[r2SCAN] YAg3Al in P21/m: states at the Fermi level per eV per atom of its element (Y 4d) = 0.79, states at the Fermi level per eV per atom of its element (Ag 4d) = 0.049, states at the Fermi level per eV per atom of its element (Al 3p) = 0.44
[r2SCAN] GaTb in Cmcm, No. 63: states at the Fermi level per eV per atom of its element (Tb 5d) = 0.80, states at the Fermi level per eV per atom of its element (Ga 4s) = 0.007, states at the Fermi level per eV per atom of its element (Ga 4p) = 0.30
[r2SCAN] CaLa4Y15 in P4/mmm, No. 123: states at the Fermi level per eV per atom of its element (Ca 3d) = 0.39, states at the Fermi level per eV per atom of its element (La 5d) = 0.88, states at the Fermi level per eV per atom of its element (La 4f) = 0.095, states at the Fermi level per eV per atom of its element (Y 4d) = 0.80
[r2SCAN] VCrRhIr in Pmmm: states at the Fermi level per eV per atom of its element (V 3d) = 1.09, states at the Fermi level per eV per atom of its element (Cr 3d) = 0.62, states at the Fermi level per eV per atom of its element (Rh 4d) = 0.32, states at the Fermi level per eV per atom of its element (Ir 5d) = 0.28
[r2SCAN] Pd2CuSb in Fm-3m: states at the Fermi level per eV per atom of its element (Pd 4d) = 0.35, states at the Fermi level per eV per atom of its element (Cu 3d) = 0.15, states at the Fermi level per eV per atom of its element (Sb 5s) = 0.31, states at the Fermi level per eV per atom of its element (Sb 5p) = 0.51
[r2SCAN] RhIr in C2/m: states at the Fermi level per eV per atom of its element (Rh 4d) = 1.36, states at the Fermi level per eV per atom of its element (Ir 5d) = 1.07
[r2SCAN] Ag2CuSc in I-4m2, No. 119: states at the Fermi level per eV per atom of its element (Sc 3d) = 0.79, states at the Fermi level per eV per atom of its element (Cu 3d) = 0.071, states at the Fermi level per eV per atom of its element (Ag 4d) = 0.046
[r2SCAN] YMgIr4 in F-43m: states at the Fermi level per eV per atom of its element (Y 4d) = 0.37, states at the Fermi level per eV per atom of its element (Ir 5d) = 1.14
[r²SCAN+rVV10] Hf2TaTe6 in C2/m, No. 12: states at the Fermi level per eV per atom of its element (Hf 5d) = 0.50, states at the Fermi level per eV per atom of its element (Ta 5d) = 1.18, states at the Fermi level per eV per atom of its element (Te 5s) = 0.006, states at the Fermi level per eV per atom of its element (Te 5p) = 0.18
[r2SCAN] LaPtSi in I41md, No. 109: states at the Fermi level per eV per atom of its element (La 5d) = 0.65, states at the Fermi level per eV per atom of its element (La 4f) = 0.092, states at the Fermi level per eV per atom of its element (Pt 5d) = 0.29, states at the Fermi level per eV per atom of its element (Si 3p) = 0.68
[r2SCAN] CaLa3Pt8 in R3m: states at the Fermi level per eV per atom of its element (Ca 3d) = 0.19, states at the Fermi level per eV per atom of its element (La 5d) = 0.43, states at the Fermi level per eV per atom of its element (La 4f) = 0.072, states at the Fermi level per eV per atom of its element (Pt 5d) = 0.32
[r2SCAN] MnRu2 in C2/m, No. 12: states at the Fermi level per eV per atom of its element (Mn 3d) = 0.48, states at the Fermi level per eV per atom of its element (Ru 4d) = 0.76
[r2SCAN] RhRu5Ta6 in C2/m, No. 12: states at the Fermi level per eV per atom of its element (Ta 5d) = 0.47, states at the Fermi level per eV per atom of its element (Ru 4d) = 0.34, states at the Fermi level per eV per atom of its element (Rh 4d) = 0.40
[r2SCAN] Al20UV2 in Fd-3m, No. 227: states at the Fermi level per eV per atom of its element (U 6d) = 0.40, states at the Fermi level per eV per atom of its element (U 5f) = 2.10, states at the Fermi level per eV per atom of its element (V 3d) = 0.92, states at the Fermi level per eV per atom of its element (Al 3p) = 0.16
[r²SCAN+rVV10] La4PCl5 in C2/m: states at the Fermi level per eV per atom of its element (La 5d) = 0.71, states at the Fermi level per eV per atom of its element (La 4f) = 0.12, states at the Fermi level per eV per atom of its element (P 3p) = 0.036, states at the Fermi level per eV per atom of its element (Cl 3p) = 0.036
[r2SCAN] Co8Y3 in Im-3m, No. 229: states at the Fermi level per eV per atom of its element (Y 4d) = 0.36, states at the Fermi level per eV per atom of its element (Co 3d) = 0.46
[r2SCAN] La3Si4Zn4 in Immm, No. 71: states at the Fermi level per eV per atom of its element (La 5d) = 0.73, states at the Fermi level per eV per atom of its element (La 4f) = 0.060, states at the Fermi level per eV per atom of its element (Zn 3d) = 0.010, states at the Fermi level per eV per atom of its element (Si 3p) = 0.13
[r2SCAN] LaPdZn in Pnma, No. 62: states at the Fermi level per eV per atom of its element (La 5d) = 1.22, states at the Fermi level per eV per atom of its element (La 4f) = 0.14, states at the Fermi level per eV per atom of its element (Pd 4d) = 0.14, states at the Fermi level per eV per atom of its element (Zn 3d) = 0.008
[r2SCAN] GaMg4 in Imma, No. 74: states at the Fermi level per eV per atom of its element (Ga 4s) = 0.064, states at the Fermi level per eV per atom of its element (Ga 4p) = 0.50
[r2SCAN] Mg12Sc3Y in P4/mmm, No. 123: states at the Fermi level per eV per atom of its element (Y 4d) = 2.16, states at the Fermi level per eV per atom of its element (Sc 3d) = 2.36
[r²SCAN+rVV10] AlBiS2 in P3m1, No. 156: states at the Fermi level per eV per atom of its element (Bi 6s) = 0.017, states at the Fermi level per eV per atom of its element (Bi 6p) = 0.40, states at the Fermi level per eV per atom of its element (Al 3p) = 0.006, states at the Fermi level per eV per atom of its element (S 3p) = 0.016
[r2SCAN] C4IrSr3 in C2/m, No. 12: states at the Fermi level per eV per atom of its element (Sr 4d) = 0.35, states at the Fermi level per eV per atom of its element (Ir 5d) = 0.15, states at the Fermi level per eV per atom of its element (C 2p) = 0.20
[r²SCAN+rVV10] PdZrTe3 in P21/m: states at the Fermi level per eV per atom of its element (Pd 4d) = 0.58, states at the Fermi level per eV per atom of its element (Zr 4d) = 0.58, states at the Fermi level per eV per atom of its element (Te 5s) = 0.017, states at the Fermi level per eV per atom of its element (Te 5p) = 0.58
[r2SCAN] ZnPtTaO6 in P42nm: states at the Fermi level per eV per atom of its element (Zn 3d) = 0.068, states at the Fermi level per eV per atom of its element (Pt 5d) = 0.83, states at the Fermi level per eV per atom of its element (Ta 5d) = 0.061, states at the Fermi level per eV per atom of its element (O 2p) = 0.28